First-principles data

Task: estimate the binary-encounter-Bethe (BEB) theory on G0W0 levels//ωB97X-D3(BJ) result for gaseous CuCl(NH3) (name: amminechlorocopper) (remark: not checked against measurements).
Answer: total electron impact ionisation cross-section at 70 eV 10.1 Å², total electron impact ionisation cross-section at 100 eV 10.4 Å², total electron impact ionisation cross-section at 200 eV 9.24 Å², total electron impact ionisation cross-section at 500 eV 6.14 Å² and total electron impact ionisation cross-section at 1000 eV 3.95 Å²

Task: estimate the optB88-vdW//rev-vdW-DF2 result for the reaction CO* → C* + O* on Al/Co-terminated CoAl(110) precovered with 6.6 O per nm² (0.91 nm² cell) (remark: the same calculation in rev-vdW-DF2 missed its lab check on clean surfaces' barriers; any barrier to entering the layer is left out).
Answer: ETS relative to the gas-phase reactant -0.67 eV